We ran DFT (PBEsol) on the (100) surface of LaNiAgSi2 [P4/nmm] (6.3 Å film) and found that its surface energy is 1.6 J/m². When V(Al)⁰ (next to 5 Al, 8 Fe and 1 Ta) in tetragonal TaFe4Al3 [P4/mmm, No. 123] (32-atom cell, from the pure elements) is calculated with HSE06 hybrid DFT (remark: doubtful: it includes the strain energy of another functional's geometry), the formation energy is 1.8 eV.